First-principles data

Within r²SCAN, MgIrAl<sub>2</sub> [Cmcm] is found to have an imaginary part of the interband dielectric function at 3 eV of 11 and an imaginary part of the interband dielectric function at 5 eV of 6.7. Sr<sub>5</sub>In<sub>4</sub>Sn [P4/mmm] was studied in r²SCAN, where its imaginary part of the interband dielectric function at 0.5 eV equals 60, its imaginary part of the interband dielectric function at 0.75 eV equals 25, its imaginary part of the interband dielectric function at 1 eV equals 18, its imaginary part of the interband dielectric function at 1.25 eV equals 17, its imaginary part of the interband dielectric function at 1.5 eV equals 17 and its imaginary part of the interband dielectric function at 2 eV equals 7.9. MgNbPd<sub>4</sub> [C2/m] was studied in r²SCAN, where its imaginary part of the interband dielectric function at 0.5 eV equals 72, its imaginary part of the interband dielectric function at 0.75 eV equals 57, its imaginary part of the interband dielectric function at 1 eV equals 36, its imaginary part of the interband dielectric function at 1.25 eV equals 24, its imaginary part of the interband dielectric function at 1.5 eV equals 22 and its imaginary part of the interband dielectric function at 2 eV equals 24. YRu2B2 [I4/mmm] was studied in r²SCAN, where its imaginary part of the interband dielectric function at 0.5 eV equals 24, its imaginary part of the interband dielectric function at 0.75 eV equals 10, its imaginary part of the interband dielectric function at 1 eV equals 7.0, its imaginary part of the interband dielectric function at 1.25 eV equals 6.5, its imaginary part of the interband dielectric function at 1.5 eV equals 8.7 and its imaginary part of the interband dielectric function at 2 eV equals 11. Within r²SCAN, Sr<sub>2</sub>Pd<sub>3</sub>PtSn<sub>4</sub> [P-4m2] is found to have an imaginary part of the interband dielectric function at 3 eV of 4.8 and an imaginary part of the interband dielectric function at 5 eV of 7.2. Within r²SCAN, Nb5VRu6 [Immm] is found to have an imaginary part of the interband dielectric function at 0.5 eV of 63, an imaginary part of the interband dielectric function at 0.75 eV of 38, an imaginary part of the interband dielectric function at 1 eV of 49, an imaginary part of the interband dielectric function at 1.25 eV of 47, an imaginary part of the interband dielectric function at 1.5 eV of 41 and an imaginary part of the interband dielectric function at 2 eV of 39. Within r²SCAN, La<sub>2</sub>ZnSn<sub>2</sub> [C2/m] is found to have an imaginary part of the interband dielectric function at 3 eV of 15 and an imaginary part of the interband dielectric function at 5 eV of 9.6. Within r²SCAN, Au<sub>5</sub>In<sub>4</sub>Sn [I4/m] is found to have an imaginary part of the interband dielectric function at 0.5 eV of 106, an imaginary part of the interband dielectric function at 0.75 eV of 49, an imaginary part of the interband dielectric function at 1 eV of 28, an imaginary part of the interband dielectric function at 1.25 eV of 24, an imaginary part of the interband dielectric function at 1.5 eV of 31 and an imaginary part of the interband dielectric function at 2 eV of 19. Sc<sub>5</sub>SeS<sub>5</sub> [C2/m] was studied in r²SCAN, where its imaginary part of the interband dielectric function at 0.5 eV equals 26, its imaginary part of the interband dielectric function at 0.75 eV equals 18, its imaginary part of the interband dielectric function at 1 eV equals 6.5, its imaginary part of the interband dielectric function at 1.25 eV equals 3.6, its imaginary part of the interband dielectric function at 1.5 eV equals 2.4 and its imaginary part of the interband dielectric function at 2 eV equals 1.4. Within r2SCAN+rVV10, Sr<sub>2</sub>ZnAs [Amm2] is found to have an imaginary part of the interband dielectric function at 0.5 eV of 4.1, an imaginary part of the interband dielectric function at 0.75 eV of 4.7, an imaginary part of the interband dielectric function at 1 eV of 4.9, an imaginary part of the interband dielectric function at 1.25 eV of 4.0, an imaginary part of the interband dielectric function at 1.5 eV of 4.7 and an imaginary part of the interband dielectric function at 2 eV of 11. Y<sub>2</sub>Ni<sub>4</sub>GaSn<sub>3</sub> [P-4m2] was studied in r²SCAN, where its imaginary part of the interband dielectric function at 0.5 eV equals 68, its imaginary part of the interband dielectric function at 0.75 eV equals 39, its imaginary part of the interband dielectric function at 1 eV equals 22, its imaginary part of the interband dielectric function at 1.25 eV equals 15, its imaginary part of the interband dielectric function at 1.5 eV equals 14 and its imaginary part of the interband dielectric function at 2 eV equals 11. Sc<sub>2</sub>RuRh [Fm-3m] was studied in r²SCAN, where its imaginary part of the interband dielectric function at 0.5 eV equals 22, its imaginary part of the interband dielectric function at 0.75 eV equals 36, its imaginary part of the interband dielectric function at 1 eV equals 15, its imaginary part of the interband dielectric function at 1.25 eV equals 12, its imaginary part of the interband dielectric function at 1.5 eV equals 16 and its imaginary part of the interband dielectric function at 2 eV equals 9.7.